DFT results

Crystal; Space group; Functional; Volume [Å³ per atom]
La8Au6LiCu; Fmm2; PBEsol; 26.3
EuZnSbF; P4/nmm; SevenNet-0 (machine-learned potential); 21.5
Ni2SiGe; P2_1; PET-OMat-S (machine-learned potential); 12.3
YTaN2O; Ima2; vdW-DF2; 13.3
CoPdNi4B2; Pm; PBEsol; 9.6
MgNb2S4; Pnnm; PBEsol; 17.6
Ni4Au; C2/m; r2SCAN; 12.0
In3GaAl3N7; Cm; PET-OMAD-S (machine-learned potential); 12.6
Cd2Hg2ZnS5; Cm; r2SCAN; 24.4
Sr5TaSb3O15; P3m1; HSE06; 13.3
HfZrWIr; F-43m; r²SCAN+SOC; 17.8
Sc3Au4; I4/mmm; r2SCAN; 19.4